Simulation summary

Compound	Case	Functional	Result
gaseous YH(NEtMe)2	name: bis(ethylmethylamido)hydridoyttrium	ωB97X-D3(BJ)	distance from central Y to ligand H 2.033 Å; length of the shortest bond between central Y and ligand N 2.133 Å; longest center-to-ligand Y–N distance 2.138 Å; minimum H-Y-N angle 117 degrees; max. bond angle H-Y-N 118 degrees; ∠N–Y–N 125 degrees
gaseous YH(OiPr)2	name: hydridodiisopropoxoyttrium	ωB97X-D3(BJ)	distance from central Y to ligand H 2.042 Å; distance from central Y to ligand O 2.018 Å; angle H-Y-O 120 degrees; ∠O–Y–O 121 degrees